Computed values

| Formula | System | Theory | Remark | Initial-state Ga 1s binding-energy shift (relative to its element's mean in the defect-free film) [eV] |
|---|---|---|---|---|
| amorphous InGaZnO4 with a low mass density of 4.75 g cm⁻³ | Ga atom (neighbours O at 1.83, 1.84, 1.85 and 1.87 Å; nearest metal Ga at 3.18 Å), pristine structure from quench run 5 | r2SCAN meta-GGA | not checked against measurements; a learned potential made the glass | -0.06 |